First-principles data

- CH2N adsorbed on Si-terminated Mo3Si(110): rev-vdW-DF2 net atoms-in-molecules (AIM) charge of the adsorbate -1.26 e, Δφ on adsorption at 1.35 nm² per adsorbate -0.16 eV, ω_max of the adsorbate (harmonic) 3082 cm^-1
- hydroxylated α-Al2O3(0001), with 15.3 bridging OH per nm², reaction O-H* + Ru(EtCp)(dmpd) → O-Ru(EtCp)* + Hdmpd (first ligand exchange; dmpd = 2,4-dimethylpentadienyl), 1.37 nm² cell: r²SCAN+rVV10 (remark: the saddle covers only part of the step) Bader net atomic charge on the reacting O atom, transition state -1.52 e, Bader net atomic charge on the reacting H atom, transition state 0.00 e, Bader net atomic charge on the reacting Ru atom, transition state 0.82 e
- Se-substitutional C in freestanding ML 1T-HfSe2: DFT-HSE06 (remark: a charge is only barely stable; such values missed their lab check) (2+/+) double donor level above the valence band 0.03 eV, (2+/+) double donor level below the conduction band 1.33 eV, vacuum-referenced (+2/+1) charge transition level -6.10 eV
- ScAl7N8 [Cm], Ge on Al's site, an ordered alloy, on the 2a site with 4 N neighbours at a mean 1.91 Å: r²SCAN with HSE06 band edges (remark: a charge may not be stable; the host's gap may be too narrow; this method missed its lab check) (−/2−) double acceptor level above the valence band 5.34 eV, (−/2−) double acceptor level below the conduction band 0.00 eV
- a-InGaZnO (In:Ga:Zn = 1:1:2), O atom (bonded to 2 Ga and 1 Zn; to 1 In, 2 Ga and 1 Zn without the defect; 2.76 Å from the defect) at interstitial H (charge -1; as a hydroxyl; nearest metals Ga at 2.4 Å, In at 2.6 Å, Zn at 2.9 Å, Ga at 3.1 Å and Ga at 3.3 Å): LAK on r²SCAN geometries (remark: such values missed their lab check; a learned potential made the glass; metals trap two of the electrons, and in HSE06 such forms are almost never as stable as charge +1; includes a lasting rearrangement of the glass) ¹⁷O NMR quadrupolar coupling parameter C_Q 4.14 MHz
- beta-silicon nitride, interstitial hydrogen atom next to a nitrogen vacancy defect, charge -3, spin 1/2, on the N site with 3 Si at a mean 1.74 Å, about Cs symmetry, nucleus: N with 3 Si at 1.71 to 1.83 Å, 3.63 Å from the atom with the most spin, mean of 2 alike: r²SCAN on HSE06 geometries (remark: in a test radical the isotropic part was over 25% off the all-electron value) a_iso(¹⁴N) 35.1 MHz, dipolar hyperfine coupling T of ¹⁴N (A∥ = A_iso + 2T) 1.33 MHz
- dissociation step *COH → *OH + *C on the (111) facet of Al3Sc terminated by both Al and Sc: optB88-vdW//rev-vdW-DF2 (remark: not checked against measurements; an adsorbed atom has sunk below the surface) ΔE of reaction with adsorbates at infinite separation -2.39 eV
- amorphous In-Ga oxide (In:Ga = 1:2), O atom (bonded to 2 In and 1 Ga; 3.82 Å from the defect) at interstitial H (charge -1; as a hydroxyl; nearest metals In at 2.6 Å, In at 2.7 Å, Ga at 2.9 Å, Ga at 3.0 Å and Ga at 3.2 Å): DFT-r2SCAN (remark: not checked against measurements; a learned potential made the glass; metals trap two of the electrons, and in HSE06 such forms are almost never as stable as charge +1; includes a lasting rearrangement of the glass; without the cell's charged background, about 0.2 eV higher per unit of positive charge; with the core hole its sign may differ) O 1s binding energy shift without final-state effects, relative to the O average in the defect-free film -0.04 eV, defect-induced initial-state shift in the O 1s binding energy of the same atom -0.11 eV
- reaction MoOCl4* + Si* → MoOCl3* + SiCl* on Si-terminated hexagonal MoSi2(10-11): rev-vdW-DF2 (remark: this method puts whole depositions too far uphill) ΔE of reaction with adsorbates at infinite separation -0.64 eV
- fluorine interstitial defect in a-In-Zn-O, In/Zn = 1/1, charge -1, as a fluoride ion, with F bonded to In at 2.10 Å, Zn at 2.44 Å, In at 2.45 Å: DFT-r2SCAN (remark: a learned potential made the glass) highest harmonic vibrational frequency of the defect atoms (host fixed) 404 cm^-1, Bader charge on that F atom -0.80 e
- regular Si-Si bond with added 2 H near the interface of SiO2 on Si(001), 0.2 Å into the amorphous SiO2 from interface 2: DFT-HSE06 (remark: one site in one model; not checked against measurements) binding energy (positive if bound) relative to 2 separate atoms of interstitial H 7.1 Å into the Si (Fermi level at the VBM of Si) 1.22 eV, binding energy (positive if bound) relative to 2 separate atoms of interstitial H 7.1 Å into the Si (Fermi level at mid-gap of Si) 2.35 eV, binding energy (positive if bound) relative to 2 separate atoms of interstitial H 7.1 Å into the Si (Fermi level at the CBM of Si) 2.15 eV
- hydrogenated amorphous silicon carbide (SiC:H) with 42% H (modelled as Si40C44H60), reaction Si-H + HCl → Si-Cl + H2 of one molecule with one Si-H bond, at one 1.48 Å bond picked as typical, with the attacked Si bonded to H at 1.48, C at 1.92, C at 1.93 and C at 2.03 Å, and the leaving H to 1 Si, with the molecule beside it, before it reacts: r²SCAN+rVV10 (remark: the glass is a bond-switching model) atoms-in-molecules (AIM) charge on the Si undergoing attack 2.58 e, Bader charge of the leaving hydrogen -0.66 e, q_Bader(Cl of the molecule) -0.37 e, Bader charge on the transferred H atom 0.32 e
- α-quartz SiO2 [P3221], P on Si's site next to a vacancy of O, net spin 1 μB at charge +2 and 0 μB at charge +1, in a metastable form at charge +1: HISS (remark: this method missed its lab check) (2+/+) double donor level above the valence band 2.58 eV, (2+/+) double donor level below the conduction band 6.39 eV
- clean AlN(10-10), surface Al atom (bonded to 3 N, and to N of the adsorbate; level with the adsorbate-free surface's top heavy atom) beside intact adsorbed pyridine, coverage 1.08 per nm²: r²SCAN+rVV10 shortest Al–N bond 1.80 Å, longest Al-N bond distance 1.88 Å, Al–N bond length to the adsorbate 2.02 Å
- electron-impact ion-pair formation from gas-phase WF3Cl2 giving WF2Cl2⁺ and F⁻: ωB97M-V//ωB97X-D3(BJ) (remark: not checked against measurements) thermodynamic threshold energy at 0 K 9.73 eV
- cubic RuAl (ruthenium aluminide) [Pm-3m], random distribution of interstitial oxygen, 2.8 per 100 lattice sites: DFT-PBEsol typical d_NN(O–O) 5.46 Å, typical nearest-neighbor distance from O to Al 1.82 Å, typical nearest-neighbor distance from O to Ru 2.14 Å, typical d_NN(Al–Al) 2.95 Å, typical nearest-neighbor distance from Al to Ru 2.56 Å, typical d_NN(Ru–Ru) 2.95 Å
- tetragonal LaCoGe3 [I4mm], r2SCAN structure: HSE06 + Boltzmann transport with a constant mean free path (remark: the same calculation in r2SCAN missed its lab check) ordinary low-field Hall coefficient R_H for B ∥ a at 295 K (negative for electrons) 0.246 ×10⁻¹⁰ m³/C, R_H (ordinary, B → 0, B ∥ c, T = 295 K, negative if electron-like) 0.777 ×10⁻¹⁰ m³/C, 295 K ordinary Hall coeff. (low field, avg. over directions, − for electrons, + for holes) 0.423 ×10⁻¹⁰ m³/C
- electron-impact ion-pair formation from gas-phase NbOF3 giving NbOF2⁺ and F⁻: B2GP-PLYP-D3(BJ)//ωB97X-D3(BJ) (remark: not checked against measurements) thermodynamic threshold energy at 0 K 11.61 eV
- single Hf vacancy at the mixed Hf/Si-terminated Hf2Si(211) surface (CuAl2 type), ideal cut, lowest-energy termination: DFT-PBEsol (remark: not checked against measurements; its lowest form is Si vacancy plus Si on Hf's site; this ideal face wouldn't be stable in equilibrium) E_f^eff at 300 °C (relative to stoichiometric bulk) 0.52 eV
- bare Ir(111), etch step O3(g) → O (on 1 Ir) + O2 (on 2 Ir) (O3 breaking its O-O bond), 1.02 nm² cell: r²SCAN+rVV10 (remark: its electronic state is in doubt) zero-point vibrational energy correction to the reaction energy, separated reactants to product 0.04 eV
- clean W(110) surface, reaction Mo(NMe2)4 → Mo(NMe2)3* + NMe2* (Mo(NMe2)4 = tetrakis(dimethylamido)molybdenum), 1.13 nm² cell, gas at 10 Pa: transition-state theory on rev-vdW-DF2//r²SCAN+rVV10 (remark: this method missed its lab check on sticking probabilities; a higher saddle may lie on the way; a lower, reacted state exists; other bonds change too; the adsorbed molecule has a nearly broken bond) Arrhenius activation energy of the reaction from the adsorbed state at 250 °C 0.05 eV, log10 k_fwd (k_fwd in s⁻¹, adsorbed reactant) at 250 °C 12.5
- Ti(C2H5)CpCl2 adsorbed on Al-terminated γ-TiAl(110): rev-vdW-DF2 maximum C-C bond length within the adsorbate 1.53 Å, longest Ti-Cl bond length in the adsorbate 2.44 Å
- gas-phase dissociative electron attachment e⁻ + MoO2(OEt) → MoO2⁻ + OEt: PBE0-D3(BJ)//ωB97X-D3(BJ) (remark: not checked against measurements; a structure keeps a stray imaginary mode) thermodynamic threshold energy at 0 K 2.25 eV
- zinc-blende gallium phosphide [F-43m], interstitial hydrogen atom, charge -1, atom: P with 4 Ga at 2.35 to 2.68 Å, 4.4 Å from the defect: DFT-r2SCAN ground-state Bader charge of P -0.79 e, shift in the QTAIM atomic charge of P from its value in the defect-free crystal 0.01 e
- β-gallium(III) oxide, gallium vacancy defect next to indium substituting for gallium, in its lowest form at each charge: DD-r²SCAN (remark: the supercell may bias an open shell's anisotropy; not checked against measurements) linear strain dependence of the formation energy under in-plane biaxial tension on (001), defect charge -2, Fermi level pinned at the valence band edge -13 meV/%, rate of change of formation energy with axial tensile strain, stress applied along [100] only, charge -2, electron chemical potential at the valence band maximum -95 meV/%
- CH3I* → CH3* + I* on Al/Co-terminated CoAl(110): harmonic transition-state theory on RPBE//rev-vdW-DF2 (remark: the program warned about an electronic state) log10 k_fwd (s⁻¹) at 200 °C 8.9, log10 k_fwd (s⁻¹) at 300 °C 9.7, log10 k_fwd (s⁻¹) at 400 °C 10.2, base-10 logarithm of the per-site reverse rate constant in s⁻¹ at 300 °C and unit coverages -2.5, base-10 logarithm of the reactive sticking coefficient at 300 °C -3.6
- BaZnSi [P63/mmc], r2SCAN structure: LAK + Boltzmann transport with a constant relaxation time (remark: the same calculation in r2SCAN missed its lab check on Hall coefficients for a constant mean free path; the mean Hall coefficient's sign depends on the scattering that is assumed; so anisotropic that a polycrystal's value can lie far from the mean) ordinary low-field Hall coefficient R_H for B ∥ a at 295 K (negative for electrons) -13.6 ×10⁻¹⁰ m³/C, R_H (ordinary, B → 0, B ∥ c, T = 295 K, negative if electron-like) 59.6 ×10⁻¹⁰ m³/C, 295 K ordinary Hall coeff. (low field, avg. over directions, − for electrons, + for holes) 10.8 ×10⁻¹⁰ m³/C
- bare Co(0001) surface, ordered monolayer of the thiol C8H18S (R-SH → RS* + ½ H2, R = octyl), 4.76 molecules per nm², 1 per cell: rev-vdW-DF2 gauche defect count of the molecular tails 0 per cell, average number of bonds anchoring the adsorbate to the surface 3 per molecule, average S–Co bond length (molecule–surface) 2.26 Å
- a-InGaZnO (In:Ga:Zn = 2:1:3), O atom (bonded to 2 In, 1 Ga and 1 Zn; 3.29 Å from the defect) at an O vacancy (charge +2; the missing O was bonded to 2 In and 1 Zn; nearest metals Zn at 2.1 Å, In at 2.2 Å, In at 2.3 Å, In at 3.3 Å and Zn at 3.5 Å): DFT-r2SCAN (remark: such values missed their lab check; a learned potential made the glass; the sign means little, as η is near 1) ¹⁷O NMR quadrupolar coupling parameter C_Q 3.63 MHz, asymmetry η_Q of the quadrupole coupling tensor 0.95
- the aqueous reaction H3PO4 + InCl2(PH2)(H2O) → P(O)(OH)2(OInCl2(H2O)) + PH3, undissociated molecules at 1 mol/L in pure water, no explicit solvent: ωB97M-V/SMD//B3LYP-D4 (remark: checked against only a few measurements) reaction Gibbs energy Δ_rG at 25 °C -8.6 kJ mol⁻¹, electronic reaction energy -16.4 kJ mol⁻¹
- Si44O66 model of amorphous SiOₓ with x = 1.5, reaction Si-O + H2O → Si-OH + H-O of one molecule with one Si-O bond, lowest found in a search over such bonds: PBE0-D3(BJ) on r²SCAN+rVV10 geometries (remark: barely checked against measurements; the glass is a bond-switching model; probably about 0.2 eV too low, to judge by coupled cluster on molecules) ΔE‡ (relative to the separated gas molecule and glass) 0.53 eV
- the gas-phase dissociative ionization e⁻ + BMeBr → BBr⁺ + CH3 + 2 e⁻: B2GP-PLYP-D3(BJ)//ωB97X-D3(BJ) (remark: not checked against measurements) thermodynamic threshold energy at 0 K 12.39 eV